Task: estimate the r²SCAN on HSE06 geometries result for the N(O)-In(Hf) complex in baddeleyite-type HfO₂ (charge +3, spin 1/2, on the O site with 3 Hf at a mean 2.08 Å, about C1 symmetry).
Answer: net spin on all the Hf atoms 0.02 electrons, net spin on all the In atoms 0.00 electrons, net spin on all the N atoms 0.64 electrons and net spin on all the O atoms 0.34 electrons

Task: estimate the rev-vdW-DF2 result for a parallel bilayer of CdI2-type PbCl2 in AbC CaB stacking (sites lettered from the bottom, anions in capitals) (remark: not checked against measurements).
Answer: energy relative to AbC AbC stacking 79.96 meV per unit cell and interlayer spacing between the facing atomic planes 3.648 Å

Task: estimate the r2SCAN result for an In atom (bonded to 5 O; to 6 O without the defect; 3.44 Å from the defect) at an O vacancy holding one H (charge -1; as H on metal; the missing O was bonded to 2 In and 2 Ga; nearest metals Ga at 1.7 Å, Ga at 1.9 Å, In at 2.9 Å, In at 3.4 Å and In at 3.4 Å) in non-crystalline In–Ga–Zn oxide with [In]:[Ga]:[Zn] = 3:2:1 (remark: such values missed their lab check, which had only other elements; a learned potential made the glass; it may ionize in a larger cell; metals trap two of the electrons, and in HSE06 such forms are almost never as stable as charge +1; includes a lasting rearrangement of the glass; the sign means little, as η is near 1).
Answer: quadrupole coupling C_Q of ¹¹⁵In -284 MHz and field-gradient asymmetry η 0.93

Task: estimate the r²SCAN+rVV10 result for the reaction Ta-O + CH3OH → Ta-OCH3 + H-O of one molecule with one Ta-O bond in Ta₂O₅ glass (at one 2.03 Å bond picked as typical, with the attacked Ta bonded to 6 O, and the leaving O to 3 Ta at angles of 130° and 135° to the bond, before the molecule comes) (remark: a learned potential made the glass).
Answer: Bader charge of the attacked Ta 3.02 e and Bader charge of the leaving O -1.29 e

Q: What does r²SCAN+rVV10//rev-vdW-DF2 give for Al(CH₃CH(CH₂)CH₃)Cl₂* → AlCl₂* + CH₃CH(CH₂)CH₃* on the Al-terminated Ni₂Al₃(101̄1) surface (remark: this method puts whole depositions too far uphill)?
A: The reaction energy (each species adsorbed separately) is 0.36 eV.

Q: What does ωB97X-D3(BJ) give for the reactant complex of the gas-phase abstraction Al(CH3CH(CH3)O)(CH3)2 + Br → Al(CH3C(CH3)O)(CH3)2 + HBr (doublet)?
A: The C-H distance (bond that the reaction breaks) is 1.11 Å, the C-H Mayer bond order (bond that the reaction breaks) is 0.92, the Br-H distance (bond that the reaction forms) is 3.22 Å and the Br-H Mayer bond order (bond that the reaction forms) is 0.00.

Task: estimate the r²SCAN+rVV10//rev-vdW-DF2 result for CHCHCHCHCHCH(ads) → 2 CHCHCH(ads) on Ir(100) (remark: not checked against measurements).
Answer: reaction energy (each species adsorbed separately) -0.45 eV

Q: What does rev-vdW-DF2 give for the band of the O-H stretch of hydrogen-bonded OH bonded to Si (the 3rd highest in wavenumber of 3 such; one mode per cell) at the reacting site before the step O-H* + (O)2Hf(NEtMe)2* → (O)3Hf(NEtMe)* + HNEtMe (earlier: Hf(NEtMe)4 binds at O-H and loses NEtMe as HNEtMe, then the grafted group loses NEtMe as HNEtMe to another O-H) on amorphous SiO₂ surface carrying 4.1 × 10¹⁴ OH/cm² (1.5 nm² cell) (remark: such values missed their lab check in r2SCAN+rVV10; one small patch, and a learned potential made the glass)?
A: The harmonic wavenumber is 3278 cm-1.

Q: What does r²SCAN+rVV10//rev-vdW-DF2 give for the reaction CH2C* → CH2* + C* on Al/Co-terminated CoAl(110) (remark: not checked against measurements; the slab's lower magnetic state isn't used)?
A: The reaction energy (each species adsorbed separately) is 0.40 eV.

Task: estimate the PBEsol on rescaled r²SCAN geometries result for cleavage through a sheet of Fe on Ti sites in the (100) plane of TiN (space group Fm-3m) (2.79 Fe per nm² or 1 per 4 primitive cells of the plane, neutral cell, cut between atomic planes 2.12 Å apart, with Ti and N outermost on both sides) (remark: not checked against measurements).
Answer: change in the rigid work of separation per Fe atom (from the pure crystal's) -0.24 eV, peak traction (in rigid separation, estimated at r2SCAN's peak opening) 32.4 GPa and relative change in the peak traction (from the pure crystal's, estimated at r2SCAN's peak opening) -3.4 %

Q: What does RPBE give for P at the Σ5 (210)[001] symmetric tilt grain boundary in bcc W (one solute atom per 0.90 nm²) (remark: only its sign in r2SCAN was checked against measurements; may depend strongly on the coverage)?
A: The Rice-Wang change in the work of separation per solute atom (negative if embrittling) (solute at its most stable site on either fracture surface) is -1.52 eV.

Task: estimate the LC-ωPBE-D3(BJ)/SMD//B3LYP-D4 result for V–O bond cleavage in VO(OH)₂-OVO(OH)₂ (a cluster model of V₂O₅) by HF together with H₃O⁺ in aqueous solution (3 further explicit waters, etchant at 1 mol/L, its parts already together, a path on which the metal first binds the new group) (remark: this method missed its lab check; includes the metal's uptake of water; the metal may hold too few waters; forms with a further bridge, which can be much lower, were left out).
Answer: Gibbs energy of the intermediate relative to the separated reactants (with the bond whole and a new group other than water on the metal, 25 °C) 11.7 kJ/mol

Task: estimate the r²SCAN+rVV10 result for one triplet O2 molecule in BSG oxide with a 4:15 B-to-Si atomic ratio (simulation cell Si₃₀B₈O₇₂) (at one cell's bottleneck, in a ring of 8 Si and 8 O atoms, centred 1.98 Å from the nearest atom of the undisturbed glass, closest contact O to B 2.60 Å) (remark: not checked against measurements; the glass is a bond-switching model; the search can miss sites where the gas takes an electron or reacts).
Answer: barrier to permeation (highest point of the easiest path through the glass, relative to the free gas) 0.40 eV, barrier to diffusion (highest point of the easiest path through the glass, relative to the lowest site) 0.70 eV and zero-point correction to the barrier to permeation 0.04 eV

Q: What does r2SCAN give for interstitial B paired with interstitial H in hexagonal Ru (space group P6₃/mmc) (96-site supercell, 4.70 Å apart, sharing no host neighbours, B beside 6 Ru, H beside 6 Ru) (remark: not checked against measurements)?
A: The binding energy (positive if they attract) is -0.015 eV.

Q: What does LAK on r²SCAN geometries give for an O atom (bonded to 1 Ga and 3 Zn; 3.37 Å from the defect) at interstitial H (charge +1; as a hydroxyl; nearest metals Zn at 2.5 Å, Zn at 2.5 Å, Zn at 2.6 Å, Zn at 2.8 Å and Zn at 2.9 Å) in Ga-Zn-O in the amorphous phase (Ga:Zn at. ratio 1:5) (remark: such values missed their lab check; a learned potential made the glass; includes a lasting rearrangement of the glass)?
A: The quadrupole coupling C_Q of ¹⁷O is -3.15 MHz.

Task: estimate the binary-encounter-Bethe (BEB) theory on G0W0 levels//ωB97X-D3(BJ) result for gaseous Zn(tBu) (name: (tert-butyl)zinc) (remark: this method missed its lab check).
Answer: peak total electron-impact ionization cross section 15.3 Å²